ωB97M-V/C-PCM//B3LYP-D4 gives the aqueous cleavage of the Ta-O bond of TaO(OH)2-OTaO(OH)2 (a cluster model of Ta2O5) by HF2⁻ (3 further explicit waters, etchant at 1 mol/L, a path on which the metal first binds the new group) (remark: this method missed its lab check; includes the metal's uptake of water; the metal may hold too few waters; forms with a further bridge, which can be much lower, were left out) a ΔG(separated reactants → reactant complex) at 25 °C of -78.8 kJ mol⁻¹, a relative Gibbs energy of TS1 (Ta-F bond forming and H transfer, 25 °C, separated reactants taken as zero) of -48.8 kJ mol⁻¹, a Gibbs energy change at 25 °C from the separated reactants to the first intermediate (bond uncleaved, metal bearing a new group other than water) of -140.8 kJ mol⁻¹, a Gibbs energy change from the separated reactants to transition state 2 (formation of the Ta–F bond accompanied by hydrogen transfer) at 25 °C of -130.2 kJ mol⁻¹, a Gibbs free energy of the second intermediate (bond intact, new non-water ligand on the metal) relative to the separated reactants at 25 °C of -216.1 kJ mol⁻¹ and a free energy of the third transition state (2 hydrogen transfers) relative to the isolated reactants at 25 °C of -147.2 kJ mol⁻¹. rev-vdW-DF2 gives W/NiSi(010) (single adatom, clean surface, Pnma setting with b shortest) (remark: the same calculation in r2SCAN+rVV10 missed its lab check on metal adatoms; the thin slab distorts; the surface is metastable, as it has a lower form) an energy change on adsorbing an isolated atom on the surface (negative if bound) of -7.312 eV. r2SCAN meta-GGA gives a freestanding 1.1-nm-thick (111)-oriented thin film of Rh (Fm-3m, no. 225) (5 atomic planes, ordered array of 8 Cl adatoms per nm² on the upper surface) (remark: this method missed its lab check on elements' work functions) an electron work function W, mean of the top and bottom sides of 5.13 eV. DFT-LDA gives (Mg, Ge)-codoped w-AlN with Mg on 12.5% and Ge on 12.5% of cation sites (σ = 0, single SQS configuration, Al36Mg6Ge6N48) a √(C33^D/ρ) of 10.00 km s⁻¹. scalar-relativistic MP2 gives an isolated system of one neutral iron atom and one neutral strontium atom (lowest electronic state found, classical scattering, repulsive part of the potential, vs. center-of-mass energy) (remark: not checked against measurements; less sure, as one determinant describes the pair poorly; far from CCSD(T), as second order isn't enough) a transport cross-section σtr at E = 100 eV of 3.59 Å², a transport cross-section σtr at E = 300 eV of 2.35 Å², a transport cross-section σtr at E = 1000 eV of 1.33 Å² and a transport cross-section σtr at E = 3000 eV of 0.677 Å². harmonic transition-state theory on optB88-vdW//rev-vdW-DF2 gives BBB(a) → B2(a) + B(a) on the Al-terminated (100) face of RuAl (remark: the same calculation in rev-vdW-DF2 missed its lab check on barriers; the saddle has no imaginary mode on a rigid slab) a log₁₀ of the forward rate constant kf (s⁻¹) at 200 °C of -7.3, a log₁₀ of the forward rate constant kf (s⁻¹) at 300 °C of -3.8, a log₁₀ of the forward rate constant kf (s⁻¹) at 400 °C of -1.3 and a log10 of the reverse rate coefficient in s⁻¹ per surface site at 300 °C, for unit coverages of the reacting species of 12.4. CCSD(T)//ωB97X-D3(BJ) predicts that the F⁻ + RuF(CO)2⁺ ion-pair channel of gas-phase RuF2(CO)2 under electron impact (remark: not checked against measurements; a ground state's spin is unsure) has a thermochemical threshold at 0 K of 9.18 eV. r2SCAN meta-GGA gives an O atom (bonded to 3 In and 1 Zn; 2.77 Å from the defect) at interstitial H (charge -1; as H on metal; nearest metals In at 1.9 Å, In at 1.9 Å, Zn at 3.5 Å, Zn at 3.5 Å and In at 3.6 Å) in amorphous In-Ga-Zn oxide (In:Ga:Zn = 4:2:3) (remark: not checked against measurements; a learned potential made the glass; usually not the lowest form at this charge; includes a lasting rearrangement of the glass; without the cell's charged background, about 0.2 eV higher per unit of positive charge; with the core hole its sign may differ) an initial-state contribution to the O 1s binding energy shift from the average over O atoms in the defect-free film of -0.38 eV and an initial-state O 1s core-level binding energy shift relative to the same atom in the defect-free structure of -0.05 eV. r2SCAN+rVV10 predicts that the ligand transfer F* + Sn(acac)2 → acac* + SnF(acac), which hands acac to a top Al atom (originally bonded to 5 F) on surface site with coordination number 5 on α-AlF3(01-12) (1.92 nm² supercell) has a ΔE_ZPE for the reaction, from isolated reactants to isolated products of 0.01 eV. r2SCAN-D4//ωB97X-D3(BJ) gives gaseous WHF2 (name: difluorohydridotungsten) (remark: a ground state's spin is unsure) a doublet-state electronic energy with respect to the quartet state of 0.14 eV. rev-vdW-DF2//r2SCAN+rVV10 predicts that the reaction GeH3* → GeH2* + H* (decomposition of an adsorbed fragment; the group's H moves to a surface Si atom that is three or more bonds from its site, and its Ge atom bonds to a surface Si atom that is two bonds from its site) at the two atoms of one dimer (Si-GeH3 and Si-H) on otherwise clean Si(001)-2×1 at ε∥ = +1.5% (2.44 nm² supercell) (remark: not checked against measurements) has a reaction energy, E(products) − E(reactants) of -0.91 eV. HSE06 hybrid DFT predicts that the O-Si pair (O_i–Si_Ga) in β-Ga2O3 (charge-state-specific ground-state geometry) (remark: not checked against measurements) has a lowest eigenvalue of the elastic dipole tensor in charge state -1, with the Fermi level at the VBM (positive for lattice expansion) of 3.7 eV, a middle principal elastic dipole moment at charge -1, Fermi level at VBM (sign convention: positive expands the crystal) of 8.6 eV and a largest eigenvalue of the defect force-dipole tensor at charge -1, with the Fermi level at the valence band edge (positive when the defect expands the lattice) of 9.6 eV.